First-principles data

formula & system & functional & remark & result \\
\hline
hydroxylated α-Al2O3(0001) surface with 15.3 bridging OH groups per nm² & Al atom (in AlCl2; bonded to 2 Cl, and to 3 O of the surface) of the adsorbed product of the step O-H* + AlCl3 → O-AlCl2* + HCl, 0.73 nm⁻² coverage & r2SCAN on r2SCAN+rVV10 geometries & the product may have lower forms & Bader atomic charge q(Al) in the electronic ground state 2.47 e; Bader charge on Al in the core-hole state, including the charge of the hole 2.76 e; ΔN_Bader of the adsorbate (core-hole state minus ground state, overestimates charge transfer) 0.35 \\
AlN(0001) with 75% F coverage relative to the top-layer Al sites & surface Al atom (bonded to F and 3 N; 1.7 Å below the adsorbate-free surface's top heavy atom; one of 4 alike) beside reacted SiCl4 (split into Cl3Si (on F) and Cl (on Al)), 1.00 nm⁻² coverage & r2SCAN on r2SCAN+rVV10 geometries & the slab has an unscreened polarization field; other products may be lower & Bader atomic charge q(Al) in the electronic ground state 2.43 e; Bader charge on Al in the core-hole state, including the charge of the hole 2.78 e; spread of the Al 2p3/2 initial-state shifts across like atoms (highest minus lowest) 0.30 eV \\